Simulation summary

Within rSCAN, Ti5Ni3Pd3Al (space group Imm2) (at 12 GPa) is found to have a computed band gap of 0.00 eV.
ScAgZn6 (space group Amm2) was studied in PBEsol, where its energy of formation equals -0.13 eV per atom.
Within PBEsol, Lu2CoCuO6 (space group R-3) is found to have a volume of 10.3 Å³ per atom.
C₁₅H₁₀Se₂ (space group No. 2) was studied in r²SCAN-L, where its hole mass (harmonic mean over directions) equals 5.672 m_e.